compound	symmetry	system	functional	result
Y₂Bi₃SbO₈Br₂	I4mm, no. 107	-	MACE-MPA-0+D3(BJ) (machine-learned potential)	volume per atom 16.9 Å^3/atom
Ti2VCN2	Immm	(010) surface, 4.2 Å film	DFT (LDA)	workfunction 3.47 eV
InAlO₃	R3c, no. 161	-	DFT (PBE)	lowest Γ-point phonon frequency excluding acoustic modes (imaginary reported as negative) 140.6 1/cm; mean electronic dielectric constant ε∞ 4.227
In₂CS(112̄0) slab	P3m1, no. 156	t_film = 3.8 Å	DFT (PBEsol)	average nearest-neighbor distance ⟨dNN⟩ 2.193 Å; film thickness t from the outermost nuclear positions 2.179 Å; shortest interatomic distance 2.101 Å
Ti₄GeSi₇	C2, no. 5	gallium substituting for silicon (GaSi) (site 1 of 5), 14.3% Ga substitution	DFT (PBE)	density of states within about 0.4 eV of the Fermi energy 0.450 states/eV per atom
HfZrBr₈	P2, no. 3	-	PET-OMAD-S+D3(BJ) (machine-learned potential)	volume per atom 29.4 Å^3/atom
Au2InSn	Pmn21	-	DFT (PBEsol)	volume per atom 21.3 Å^3/atom
Pd₂GeSi	P2₁, no. 4	-	DFT (PBEsol)	E_form -0.43 eV per atom